DFT results

Formula; System; Functional; Remark; Result
isolated Rh atom on free-standing monolayer 1H-MoS2 with one Re-for-Mo substitution; adsorption minimum, periodically repeated 81-atom sheet; r2SCAN+rVV10; -; "E_HOMO − E_vac (atom side) -5.61 eV; LUMO level, with the atom-side vacuum level as zero -4.30 eV"
lone potassium atom on a free-standing one-layer 1H-WSe2 membrane with a small pore of two neighbouring missing Se columns; adsorption minimum, periodically repeated 77-atom sheet; r2SCAN+rVV10; -; "E_HOMO − E_vac (atom side) -4.37 eV; LUMO level, with the atom-side vacuum level as zero -3.90 eV"
Ir adatom on free-standing h-BN monolayer with one 90°-rotated bond (Stone-Wales defect); adatom arriving from the upper side, at its relaxed position, 72-atom periodic layer; r2SCAN+rVV10; the atom heals the defect; "E_HOMO − E_vac (atom side) -4.93 eV; LUMO level, with the atom-side vacuum level as zero -3.76 eV"
h-BN monolayer, free-standing, with a 21.8° tilt grain boundary of 5- and 7-membered rings with like-atom N-N bonds, and one Ti atom; adatom arriving from the upper side, at its relaxed position, 96-atom periodic layer; r2SCAN+rVV10; the cell has a second, opposite boundary; "E_HOMO − E_vac (atom side) -3.20 eV; LUMO level, with the atom-side vacuum level as zero -2.34 eV"
single Hf atom on a freestanding h-BN monolayer with a tetravacancy made by removing one boron atom and its three nearest neighbours; adsorption minimum, periodically repeated 68-atom sheet; HSE06+rVV10 on r2SCAN+rVV10 geometries; -; "E_HOMO − E_vac (atom side) -4.06 eV; LUMO level, with the atom-side vacuum level as zero -2.49 eV"
single Hf atom on S-deficient freestanding monolayer 1T-ZrS2, with a closest pair of S atoms removed from the top and bottom surfaces; adsorption minimum, periodically repeated 46-atom sheet; HSE06+rVV10 on r2SCAN+rVV10 geometries; -; "E_HOMO − E_vac (atom side) -5.36 eV; LUMO level, with the atom-side vacuum level as zero -4.94 eV"
Cr single atom + V_Se(top) in free-standing 1H-WSe2 monolayer; adatom arriving from the upper side, at its relaxed position, 80-atom periodic layer; r2SCAN+rVV10; -; "E_HOMO − E_vac (atom side) -4.77 eV; LUMO level, with the atom-side vacuum level as zero -4.20 eV"
lone titanium atom on a free-standing one-layer 1H-WS2 membrane with a small pore of two neighbouring missing S columns; adsorption minimum, periodically repeated 77-atom sheet; r2SCAN+rVV10; -; "E_HOMO − E_vac (atom side) -5.33 eV; LUMO level, with the atom-side vacuum level as zero -4.40 eV"
one Sr atom on free-standing pristine monolayer 1T-PtSe2; where it lands, in a periodic sheet of 48 atoms; r2SCAN+rVV10; -; "E_HOMO − E_vac (atom side) -3.87 eV; LUMO level, with the atom-side vacuum level as zero -3.38 eV"
h-BN monolayer, free-standing, with a 21.8° tilt grain boundary of 5- and 7-membered rings with like-atom B-B bonds, and one Ni atom; adatom arriving from the upper side, at its relaxed position, 96-atom periodic layer; HSE06+rVV10 on r2SCAN+rVV10 geometries; the cell has a second, opposite boundary; "E_HOMO − E_vac (atom side) -4.92 eV; LUMO level, with the atom-side vacuum level as zero -2.26 eV"
one Cu atom on free-standing pristine monolayer GaSe; where it lands, in a periodic sheet of 64 atoms; HSE06+rVV10 on r2SCAN+rVV10 geometries; -; "E_HOMO − E_vac (atom side) -4.10 eV; LUMO level, with the atom-side vacuum level as zero -3.61 eV"
Ir adatom on free-standing 1H-phase MoS2 monolayer under 2% biaxial tension with a top-face and a bottom-face S vacancy placed as close as possible; adsorption minimum, periodically repeated 79-atom sheet; HSE06+rVV10 on r2SCAN+rVV10 geometries; -; "E_HOMO − E_vac (atom side) -5.95 eV; LUMO level, with the atom-side vacuum level as zero -4.83 eV"
1H-MoS2 monolayer, free-standing, with two side-by-side S vacancies in the upper S plane and one Pd atom; adatom arriving from the upper side, at its relaxed position, 79-atom periodic layer; r2SCAN+rVV10; -; "E_HOMO − E_vac (atom side) -5.89 eV; LUMO level, with the atom-side vacuum level as zero -4.76 eV"
one manganese atom on an unsupported 1T-phase HfS2 monolayer with one sulfur vacancy on the upper side; adatom arriving from the upper side, at its relaxed position, 47-atom periodic layer; r2SCAN+rVV10; the spin state depends on the k-mesh; "E_HOMO − E_vac (atom side) -4.93 eV; LUMO level, with the atom-side vacuum level as zero -4.75 eV"
free-standing monolayer h-BN with a single N vacancy; sheet supercell, N_atoms = 71; HSE06+rVV10 on r2SCAN+rVV10 geometries; -; "highest filled level relative to the vacuum (upper face) -3.92 eV; lowest empty level relative to the vacuum (upper face) -2.13 eV"
Al single atom + V_Se(top) in free-standing 1H-WSe2 monolayer; adatom arriving from the upper side, at its relaxed position, 80-atom periodic layer; r2SCAN+rVV10; -; "E_HOMO − E_vac (atom side) -5.19 eV; LUMO level, with the atom-side vacuum level as zero -4.42 eV"
one Li atom on defect-free freestanding single-layer 1H-WSe2; adsorption minimum, periodically repeated 81-atom sheet; HSE06+rVV10 on r2SCAN+rVV10 geometries; the spin state depends on the k-mesh; "E_HOMO − E_vac (atom side) -3.40 eV; LUMO level, with the atom-side vacuum level as zero -3.12 eV"
single Ta atom on Se-deficient freestanding monolayer 1T-HfSe2, with a closest pair of Se atoms removed from the top and bottom surfaces; adsorption minimum, periodically repeated 46-atom sheet; r2SCAN+rVV10; the spin state depends on the k-mesh; "E_HOMO − E_vac (atom side) -4.78 eV; LUMO level, with the atom-side vacuum level as zero -4.62 eV"
one Sb atom on defect-free freestanding single-layer 1H-MoS2; adsorption minimum, periodically repeated 81-atom sheet; r2SCAN+rVV10; -; "E_HOMO − E_vac (atom side) -4.89 eV; LUMO level, with the atom-side vacuum level as zero -4.43 eV"
one Sb atom on unsupported monolayer h-BN with a hole formed by removing one N and its three neighbours, its 6 rim atoms replaced with O; adsorption minimum, periodically repeated 68-atom sheet; HSE06+rVV10 on r2SCAN+rVV10 geometries; -; "E_HOMO − E_vac (atom side) -5.37 eV; LUMO level, with the atom-side vacuum level as zero -2.57 eV"
lone Nb atom on a substrate-free h-BN monolayer having a divacancy; adsorption minimum, periodically repeated 70-atom sheet; HSE06+rVV10 on r2SCAN+rVV10 geometries; -; "E_HOMO − E_vac (atom side) -4.69 eV; LUMO level, with the atom-side vacuum level as zero -2.55 eV"
Ga adatom on free-standing 1H-MoS2 monolayer with a Mo monovacancy; adsorption minimum, periodically repeated 80-atom sheet; r2SCAN+rVV10; -; "E_HOMO − E_vac (atom side) -5.97 eV; LUMO level, with the atom-side vacuum level as zero -5.35 eV"
free-standing monolayer 1H-WSe2 with a vacancy of one W and three of its Se neighbours (cut from the upper face); sheet supercell, N_atoms = 77; HSE06+rVV10 on r2SCAN+rVV10 geometries; -; "highest filled level relative to the vacuum (upper face) -5.39 eV; lowest empty level relative to the vacuum (upper face) -4.20 eV"
lone indium (In) atom on free-standing monolayer hexagonal BN with a single B vacancy whose 3 surrounding atoms are O-substituted; adsorption minimum, periodically repeated 71-atom sheet; r2SCAN+rVV10; -; "E_HOMO − E_vac (atom side) -2.72 eV; LUMO level, with the atom-side vacuum level as zero -2.06 eV"